formula  case  theory  remark  result
substitutional B on the Ti site in amorphous Ti₄₂C₁₇N₄₁  mean over sites  PBEsol on r2SCAN geometries  not checked against measurements; a learned potential made the glass; some hops differ from the host atom's; sites were chosen for an easy hop of the host's atom  binding energy to a neighbouring Ti vacancy (positive if they attract) 0.36 eV; activation energy of the vacancy hop relative to Ti's own (barrier difference less binding) 0.57 eV
substitutional Ge on the Ti site in amorphous Ti₄₂C₁₇N₄₁  mean over sites  RPBE on r2SCAN geometries  not checked against measurements; a learned potential made the glass; some hops differ from the host atom's; sites were chosen for an easy hop of the host's atom  binding energy to a neighbouring Ti vacancy (positive if they attract) 0.62 eV
substitutional Ir on the Ti site in amorphous Ti₃₈B₂₅N₃₇  mean over sites  RPBE on r2SCAN geometries  not checked against measurements; a learned potential made the glass; some hops differ from the host atom's; sites were chosen for an easy hop of the host's atom  binding energy to a neighbouring Ti vacancy (positive if they attract) -0.17 eV; activation energy of the vacancy hop relative to Ti's own (barrier difference less binding) 0.80 eV
substitutional Zr on the Ti site in amorphous Ti₄₂C₁₇N₄₁  mean over sites  r²SCAN  not checked against measurements; a learned potential made the glass; some hops differ from the host atom's; sites were chosen for an easy hop of the host's atom  binding energy to a neighbouring Ti vacancy (positive if they attract) 0.26 eV; activation energy of the vacancy hop relative to Ti's own (barrier difference less binding) -0.62 eV
Cu on Ti's site in amorphous TiB2  mean over sites  RPBE on r2SCAN geometries  not checked against measurements; a learned potential made the glass; some hops differ from the host atom's; sites were chosen for an easy hop of the host's atom  binding energy to a neighbouring Ti vacancy (positive if they attract) 0.03 eV; activation energy of the vacancy hop relative to Ti's own (barrier difference less binding) -1.31 eV
Re on Ti's site in amorphous TiN  mean over sites  PBEsol on r2SCAN geometries  not checked against measurements; a learned potential made the glass; sites were chosen for an easy hop of the host's atom  binding energy to a neighbouring Ti vacancy (positive if they attract) 0.02 eV; barrier to hop into a neighbouring Ti vacancy 1.52 eV; activation energy of the vacancy hop relative to Ti's own (barrier difference less binding) 0.37 eV
substitutional Si on the Ti site in amorphous Ti₃₈B₂₅N₃₇  mean over sites  PBEsol on r2SCAN geometries  not checked against measurements; a learned potential made the glass; some hops don't start from their lowest state; sites were chosen for an easy hop of the host's atom  binding energy to a neighbouring Ti vacancy (positive if they attract) 0.29 eV; barrier to hop into a neighbouring Ti vacancy 0.98 eV; activation energy of the vacancy hop relative to Ti's own (barrier difference less binding) -0.56 eV
substitutional W on the Ti site in amorphous Ti₄₇N₃₃O₂₀  mean over sites  PBEsol on r2SCAN geometries  not checked against measurements; a learned potential made the glass; sites were chosen for an easy hop of the host's atom  binding energy to a neighbouring Ti vacancy (positive if they attract) 0.09 eV
substitutional Nb on the Ti site in amorphous TiN  mean over sites  PBEsol on r2SCAN geometries  not checked against measurements; a learned potential made the glass; only 2 sites gave a value; sites were chosen for an easy hop of the host's atom  binding energy to a neighbouring Ti vacancy (positive if they attract) 0.00 eV; activation energy of the vacancy hop relative to Ti's own (barrier difference less binding) 0.48 eV
W on Ti's site in amorphous TiSi  mean over sites  RPBE on r2SCAN geometries  not checked against measurements; a learned potential made the glass; some hops differ from the host atom's; sites were chosen for an easy hop of the host's atom  binding energy to a neighbouring Ti vacancy (positive if they attract) -0.07 eV; activation energy of the vacancy hop relative to Ti's own (barrier difference less binding) 0.45 eV
substitutional Mo on the Ti site in amorphous Ti₃₅Al₁₅N₅₀  mean over sites  r²SCAN  not checked against measurements; a learned potential made the glass; some hops differ from the host atom's; sites were chosen for an easy hop of the host's atom  binding energy to a neighbouring Ti vacancy (positive if they attract) -0.10 eV
Ta on Ti's site in amorphous TiSi  mean over sites  r²SCAN  not checked against measurements; a learned potential made the glass; sites were chosen for an easy hop of the host's atom  binding energy to a neighbouring Ti vacancy (positive if they attract) 0.01 eV; barrier to hop into a neighbouring Ti vacancy 1.23 eV; activation energy of the vacancy hop relative to Ti's own (barrier difference less binding) 0.31 eV